Computed values

compound & space group & case & theory & remark & result \\
\hline
Cr2NiSn3 & Cmmm & - & r²SCAN & doubtful: the cell is unstable against strain in DFT & Voigt–Reuss–Hill shear modulus 50.13 GPa; polycrystalline Young's modulus (Hill) 126.2 GPa; Voigt-Reuss-Hill Poisson ratio ν$_{VRH}$ 0.258; longitudinal sound velocity v$_{l}$ (polycrystalline) 4.575 km/s; shear sound speed (polycrystalline) 2.612 km/s; Debye temperature derived from elastic moduli 320.8 K \\
Cs$_{2}$ScSe$_{4}$Y & P$\bar{3}$m1 & on the lattice of Cs2YScS4 & SevenNet-l3i5 (machine-learned potential) & - & Voigt–Reuss–Hill shear modulus 23.30 GPa; polycrystalline Young's modulus (Hill) 62.06 GPa; elastic stiffness c11 80.10 GPa; elastic stiffness c12 46.16 GPa; elastic stiffness c13 50.12 GPa; elastic stiffness c33 107.7 GPa \\
Ca$_{4}$HgPb$_{2}$ & R$\bar{3}$m & - & GGA-PBEsol & - & Voigt–Reuss–Hill shear modulus 23.44 GPa; polycrystalline Young's modulus (Hill) 57.32 GPa; elastic stiffness c11 67.04 GPa; elastic stiffness c12 19.31 GPa; elastic stiffness c13 17.78 GPa; elastic stiffness c33 66.30 GPa \\
FePd$_{4}$Pt$_{4}$ & C2/m & - & PET-OMat-S (machine-learned potential) & - & Voigt–Reuss–Hill shear modulus 61.20 GPa; polycrystalline Young's modulus (Hill) 159.9 GPa; Voigt-Reuss-Hill Poisson ratio ν$_{VRH}$ 0.307; longitudinal sound velocity v$_{l}$ (polycrystalline) 3.772 km/s; shear sound speed (polycrystalline) 1.992 km/s; Debye temperature derived from elastic moduli 268.3 K \\
SSe$_{3}$SnZr & P2$_{1}$/m & - & PET-OMAD-S+D3(BJ) (machine-learned potential) & - & Voigt–Reuss–Hill shear modulus 25.44 GPa; polycrystalline Young's modulus (Hill) 63.85 GPa; Voigt-Reuss-Hill Poisson ratio ν$_{VRH}$ 0.255 \\
S$_{2}$Sc$_{2}$Te & Immm & - & PET-MAD-S 1.6 (machine-learned potential) & - & Voigt–Reuss–Hill shear modulus 32.48 GPa; polycrystalline Young's modulus (Hill) 80.86 GPa; Voigt-Reuss-Hill Poisson ratio ν$_{VRH}$ 0.245; longitudinal sound velocity v$_{l}$ (polycrystalline) 5.106 km/s; shear sound speed (polycrystalline) 2.968 km/s; Debye temperature derived from elastic moduli 333.7 K \\
Ruddlesden-Popper CoLa$_{2}$O$_{4}$ & I4/mmm & - & PET-OMat-S (machine-learned potential) & - & Voigt–Reuss–Hill shear modulus 57.22 GPa; polycrystalline Young's modulus (Hill) 143.5 GPa; elastic stiffness c11 183.5 GPa; elastic stiffness c12 0.61 GPa; elastic stiffness c13 81.61 GPa; elastic stiffness c33 230.5 GPa \\
MoNi$_{7}$ & P$\bar{6}$m2 & - & EAM (force field) & - & Voigt–Reuss–Hill shear modulus 43.74 GPa; polycrystalline Young's modulus (Hill) 119.7 GPa; elastic stiffness c11 232.1 GPa; elastic stiffness c12 179.3 GPa; elastic stiffness c13 69.82 GPa; elastic stiffness c33 269.0 GPa \\
BaLaPt & P4/nmm & - & SOGGA & - & Voigt–Reuss–Hill shear modulus 9.08 GPa; polycrystalline Young's modulus (Hill) 25.36 GPa; elastic stiffness c11 62.00 GPa; elastic stiffness c12 25.48 GPa; elastic stiffness c13 32.85 GPa; elastic stiffness c33 58.78 GPa \\
AsC$_{2}$Mn$_{4}$Sn & P$\bar{6}$m2 & - & PET-OMat-S (machine-learned potential) & not the ground state & Voigt–Reuss–Hill shear modulus 61.01 GPa; polycrystalline Young's modulus (Hill) 163.8 GPa; elastic stiffness c11 283.7 GPa; elastic stiffness c12 142.3 GPa; elastic stiffness c13 117.9 GPa; elastic stiffness c33 243.3 GPa \\
S$_{4}$SrY$_{2}$ & P2/m & - & r²SCAN & - & Voigt–Reuss–Hill shear modulus 33.01 GPa; polycrystalline Young's modulus (Hill) 81.38 GPa; Voigt-Reuss-Hill Poisson ratio ν$_{VRH}$ 0.233; longitudinal sound velocity v$_{l}$ (polycrystalline) 5.250 km/s; shear sound speed (polycrystalline) 3.099 km/s \\
LuCo2In & Pmma & - & PET-OMat-S (machine-learned potential) & - & Voigt–Reuss–Hill shear modulus 44.59 GPa; polycrystalline Young's modulus (Hill) 115.5 GPa; Voigt-Reuss-Hill Poisson ratio ν$_{VRH}$ 0.295; longitudinal sound velocity v$_{l}$ (polycrystalline) 3.952 km/s; shear sound speed (polycrystalline) 2.132 km/s; Debye temperature derived from elastic moduli 274.2 K \\